{"formula": "AgSeF5", "sg": "Cc", "case": "holes", "xc": "HSE06+SOC", "remark": "The holes are so heavy that they may hop rather than move in bands, which the calculation assumes", "maximum power factor divided by relaxation time at 300 K [×10¹⁰ W/(m K² s)]": 8.3, "maximum power factor divided by relaxation time at 600 K [×10¹⁰ W/(m K² s)]": 8.2, "maximum power factor divided by relaxation time at 900 K [×10¹⁰ W/(m K² s)]": 7.1}
{"formula": "CaPt3AuB", "sg": "P6/mmm", "case": "197Au Mössbauer spectrum", "xc": "r2SCAN", "quadrupolar splitting for Au [mm/s]": -2.98, "Au-site Vzz [×10²¹ V/m²]": -28.1, "Au quadrupolar asymmetry parameter ηQ": 0.00}
{"formula": "orthorhombic Ba3B2N4", "sg": "P2_12_12_1", "xc": "r2SCAN", "electron-polaron mass m_pol [m0]": 3.6}
{"formula": "monoclinic Pd(SO4)2", "sg": "C2/m", "case": "at T = 300 K", "xc": "r2SCAN+rVV10", "50% thermal conductivity accumulation frequency at 100 nm grain size [cm⁻¹]": 88, "90% thermal conductivity accumulation frequency at 100 nm grain size [cm⁻¹]": 316}
{"formula": "RbAgOsCl6", "sg": "P1", "xc": "r2SCAN+rVV10", "VB effective density of states at 300 K [cm^-3]": 2.2e+20, "energy separation to the next valence band of the same spin [eV]": 0.17, "separation of the valence-band edges of the two spin channels [eV]": 0.05}
{"formula": "hexagonal V4AuGeC2", "sg": "P-6m2", "case": "Mössbauer signal from 197Au nuclei", "xc": "r2SCAN", "quadrupolar splitting for Au [mm/s]": -2.28, "Au-site Vzz [×10²¹ V/m²]": -21.5, "Au quadrupolar asymmetry parameter ηQ": 0.00}
{"formula": "Ag2InF6", "sg": "P21/c", "xc": "r2SCAN", "stiffness matrix element C46 [GPa]": -1.9}
{"formula": "tetragonal Sr2AuGe", "sg": "P4/mmm", "case": "Mössbauer signal from 197Au nuclei", "xc": "r2SCAN", "quadrupolar splitting for Au [mm/s]": 0.11, "Au-site Vzz [×10²¹ V/m²]": 1.02, "Au quadrupolar asymmetry parameter ηQ": 0.00}
{"formula": "Cd4Te3Se", "sg": "Pmm2", "xc": "r2SCAN+rVV10", "1D u_rms(Cd) at 0 K [Å]": 0.049, "1D u_rms(Te) at 0 K [Å]": 0.043, "1D u_rms(Se) at 0 K [Å]": 0.047}
{"formula": "Cu2CdSiSe2S2", "sg": "Fmm2", "xc": "GW (G0W0@r2SCAN)", "calculated bandgap [eV]": 1.9}
{"formula": "cubic Ir(110) on top of monoclinic Bi2O3(10-1)", "xc": "r2SCAN+rVV10 with HSE06 band edges", "remark": "this method failed a lab check: a barrier's change between two metals on one substrate", "barrier height ΦBn [eV]": 1.26}
{"formula": "BeP2", "sg": "P41212", "xc": "HSE06+SOC", "intrinsic a-axis thermopower at 900 K [μV/K]": -117}
{"formula": "tetragonal Ba2CaSi4B2O14", "sg": "I-42m", "case": "at T = 300 K", "xc": "r2SCAN", "specific-heat-weighted anharmonic phonon linewidth in percent of frequency": 1.8}
{"formula": "tetragonal K3RuO4F", "sg": "I4/mcm", "xc": "r2SCAN+SOC", "μ_orb of Ru (spins ∥ c) [μ_B]": -0.051, "μ_orb of O (spins ∥ c) [μ_B]": 0.005, "Ru orbital magnetic moment (spin quantization axis along a) [μ_B]": -0.044, "O orbital magnetic moment (spin quantization axis along a) [μ_B]": 0.006}
{"formula": "SrHfSi3O9", "sg": "P-6c2", "case": "Nb on Hf's site, in the growth that favours it most", "xc": "r2SCAN with HSE06 band edges", "defect formation energy E^f for a mid-gap Fermi level [eV]": -0.38}
{"formula": "rhombohedral NiIrPt2", "sg": "R3m", "xc": "r2SCAN+SOC", "μ_orb of Ni (spins ∥ c) [μ_B]": 0.045, "Ni orbital magnetic moment (spin quantization axis along a) [μ_B]": 0.013}